Simulation summary

[r2SCAN] Na9TlCaPdSc4O14 in P-1: volume per atom = 12.7 A^3/atom
[HSE06] Nb₂Ti₂LaLi₃O₁₂ in No. 201: volume per atom = 10.7 A^3/atom
[r2SCAN] BaGe₂P₂ in No. 105: total magnetic moment per atom = 0.00 μB/atom
[r2SCAN with the coupling to phonons] Ti₄CN₃ in No. 166: γ (r2SCAN, with SOC correction if any) = 10.51 mJ/(mol K²)
[r2SCAN with the gap of HSE06, with independent particles] PbSb₂S₄ in No. 62: optical constant k of the film at 365 nm = 2.63, film n at 365 nm = 3.98
[r2SCAN+rVV10] Mo₃Sb₄AsTe₂(111) surface in No. 139: surface formation energy = 1.33 J m-2
[HSE06] Cd₃HgAs₂I₃ in No. 61: total magnetic moment per atom = 0.00 μB/atom
[r2SCAN] HgGaAlSiAs4 in P-421m, (102) surface: surface formation energy = 0.66 J m-2
[HSE06] Bi₂Cs₃Sb₅ in No. 76: theoretical E_gap = 1.46 eV
[r2SCAN+rVV10] NaGeTaO5 in C2/c: bulk elastic modulus = 94 GPa
[Boltzmann equation in the hybrid HSE06] beta′-MoO₃: κC/(κP + κC) at 300 K (phonon BTE, HSE06) = 21.80 %, ratio of κL along the most conductive direction to that along the least conductive at 300 K (Boltzmann transport, HSE06) = 2.44, smallest principal value of the HSE06 BTE lattice thermal conductivity tensor at 300 K = 3.08 W/(m K), mode-averaged relative phonon linewidth ⟨Γ/ω⟩ (HSE06 + BTE, 300 K) = 3.57 %, average lattice thermal conductivity at 300 K (HSE06) = 4.7 W/(m K)
[r2SCAN] CuGeSi3As3 in Cm: E_form = -0.03 eV atom⁻¹